Computed values

| formula | space group | case | functional | remark | result |
|---|---|---|---|---|---|
| BaTiGe | P4/nmm | - | GGA-PBE | - | mean density of states in a window of roughly ±0.2 eV centred on EF 1.407 states/eV per atom |
| La2YTiO6 | P3m1 | - | GGA-PBEsol | - | mean density of states in a window of roughly ±0.2 eV centred on EF 0.240 states/eV per atom; electron spin polarization in an energy window around EF 98.64 % |
| ordered PdGe0.5Si0.5 | P21 | +1.6% (001) biaxial strain, out-of-plane dimension fixed | rev-vdW-DF2 | - | mean density of states in a window of roughly ±0.2 eV centred on EF 0.300 states/eV per atom |
| EuGeN2 | P3m1 | uniaxially strained by -1.2% along [1-100] | GGA-PBEsol | doubtful | mean density of states in a window of roughly ±0.2 eV centred on EF 0.822 states/eV per atom; electron spin polarization in an energy window around EF 87.97 % |
| SnCoH3 | Cmcm | +3% uniaxial deformation along [001], cell otherwise fixed | PBE+D3(BJ) | - | mean density of states in a window of roughly ±0.2 eV centred on EF 0.405 states/eV per atom; E_strain 2.476 meV per atom; longitudinal stress in uniaxial tension (+) or compression (−) 2.843 GPa |
| ZrSnTe4 | P-3m1 | - | r2SCAN+D3(BJ) | - | mean density of states in a window of roughly ±0.2 eV centred on EF 0.249 states/eV per atom |
| RhRe | P4/mmm | uniaxially strained by +2% along [110] | r²SCAN | - | mean density of states in a window of roughly ±0.2 eV centred on EF 0.910 states/eV per atom; mean magnitude of the group velocity on the Fermi surface 5.091 10⁵ m/s |
| NiSe | - | sheet | GGA-PBE | - | mean density of states in a window of roughly ±0.2 eV centred on EF 1.339 states/eV per atom |
| ordered W0.5Mo0.5C | P63/mmc | (0001) biaxial strain, ε = -0.75% | LDA | - | mean density of states in a window of roughly ±0.2 eV centred on EF 0.277 states/eV per atom |
| ZrTaSiGe | Pmm2 | -0.5% biaxial strain in the (010) plane | GGA-PBE | - | mean density of states in a window of roughly ±0.2 eV centred on EF 0.416 states/eV per atom |
| ZrTe2 | P-3m1 | - | r2SCAN+rVV10 | - | mean density of states in a window of roughly ±0.2 eV centred on EF 0.209 states/eV per atom; mean magnitude of the group velocity on the Fermi surface 3.978 10⁵ m/s |
| ordered ZrSi0.5Ge0.5 | Pmmm | in the Ti2SiGe lattice | TPSS | - | mean density of states in a window of roughly ±0.2 eV centred on EF 0.380 states/eV per atom; mean magnitude of the group velocity on the Fermi surface 6.095 10⁵ m/s |
| PdLa | Cmcm | - | r²SCAN | - | mean density of states in a window of roughly ±0.2 eV centred on EF 0.725 states/eV per atom; mean magnitude of the group velocity on the Fermi surface 5.189 10⁵ m/s |
| BiMnTe3 | C2/m | - | vdW-DF-C09 | doubtful | mean density of states in a window of roughly ±0.2 eV centred on EF 0.241 states/eV per atom |
| Pd6TaSc | P4/mmm | uniaxially strained by +1.5% along [001] | LDA | doubtful | mean density of states in a window of roughly ±0.2 eV centred on EF 0.222 states/eV per atom |
| rock-salt LaTe | Fm-3m | - | GGA-PBE | - | mean density of states in a window of roughly ±0.2 eV centred on EF 0.722 states/eV per atom; mean magnitude of the group velocity on the Fermi surface 6.209 10⁵ m/s; free-carrier plasma energy averaged over all directions 4.811 eV; (ρλ)_avg over directions 14.09 10⁻¹⁶ Ω m² |
| NiPtCoFe | Pmmm | - | rev-vdW-DF2 | - | mean density of states in a window of roughly ±0.2 eV centred on EF 0.704 states/eV per atom; electron spin polarization in an energy window around EF -39.07 %; maximum site-projected spin moment 2.827 μ_B |
| MoNbN2 | P-3m1 | - | TPSS | - | mean density of states in a window of roughly ±0.2 eV centred on EF 0.457 states/eV per atom |
| MnCoLi2O4 | I-4m2 | - | PBE+U | - | mean density of states in a window of roughly ±0.2 eV centred on EF 0.330 states/eV per atom; electron spin polarization in an energy window around EF -76.65 %; maximum site-projected spin moment 3.637 μ_B |
| Mo4ZrTa | F-43m | at 10 gigapascals | r²SCAN | - | mean density of states in a window of roughly ±0.2 eV centred on EF 0.568 states/eV per atom |
| R8 Ge | R-3 | at 2.5 gigapascals | GFN1-xTB (tight binding) | - | mean density of states in a window of roughly ±0.2 eV centred on EF 0.089 states/eV per atom |
| KAsTe2 | P4/mbm | - | GGA-PBEsol | - | mean density of states in a window of roughly ±0.2 eV centred on EF 0.720 states/eV per atom |
| ordered Ge0.125Si0.875 | R3 | +2.4% (0001) biaxial strain, out-of-plane dimension fixed | GGA-PBE | - | mean density of states in a window of roughly ±0.2 eV centred on EF 0.086 states/eV per atom |
| FeMnBi2O6 | R3 | (0001) biaxial strain, ε = +3% | LDA | - | mean density of states in a window of roughly ±0.2 eV centred on EF 0.415 states/eV per atom; electron spin polarization in an energy window around EF -97.02 %; maximum site-projected spin moment 3.506 μ_B |